r2SCAN meta-GGA gives PbZn2SeTe2 in Cm, monoclinic a calculated minimum vertical band gap of 1.218 eV. When unstrained InGaO3 (β-Ga2O3 type, C2/m) is measured, the band gap is 3.3 eV (approximate). HSE06@PBE gives InGaO3 in R3c (+1.5% biaxial strain in the (11-20) plane) a calculated minimum vertical band gap of 2.826 eV.